Computed values

r²SCAN (on a learned potential's structures, which DFT didn't relax again where its forces were small, with any size correction from that potential's own relaxations) gives Hf3SnO8 (I-42m) (ion: Cu, by: interstitial, directions: 1) a migration barrier for interstitial Cu along the easiest path of 0.721 eV.